DFT results

Task: estimate the vdW-DF-C09 result for Cu$_{2}$ClBr [P3m1].
Answer: formation energy -0.40 eV per atom

Q: What does DFT (r2SCAN) give for LaYPt4Pb4 [P4mm] (remark: doubtful: it includes the strain energy of another functional's geometry)?
A: The formation energy is -0.58 eV per atom.

Task: estimate the DFT-PBEsol result for SnGeCO [P3m1].
Answer: formation energy 0.10 eV per atom

Q: What does DFT (LDA) give for TlGaS$_{2}$ [P-6m2]?
A: The formation energy is -0.46 eV per atom.

Q: What does DFT (LDA) give for Pb$_{2}$TiZrO$_{6}$ [P4/mmm]?
A: The formation energy is -2.73 eV per atom.

Task: estimate the DFT (LDA) result for a sheet of CuC2N2S2.
Answer: formation energy 0.24 eV per atom

Task: estimate the MACE-MPA-0 (machine-learned potential) result for CaSc2ZrO6 [R32].
Answer: formation energy -3.37 eV per atom

Task: estimate the r2SCAN+rVV10 result for TiCoCl$_{6}$ [R3].
Answer: formation energy -1.58 eV per atom